{"formula": "Bi", "case": "sheet", "xc": "GGA-PBEsol", "electron affinity (EA) [eV]": 3.52}
{"formula": "W", "sg": "#194", "xc": "MACE-MPA-0 (machine-learned potential)", "remark": "without LO-TO splitting", "top zone-centre optical mode [cm⁻¹]": 142}
{"formula": "AuLuSSe", "sg": "#109", "xc": "GGA-PBE", "E_form [eV per atom]": -1.01}
{"formula": "Bi2RuFeO6", "sg": "P4/mmm", "xc": "r²SCAN", "magnetic moment per atom [Bohr magnetons per atom]": 0.62}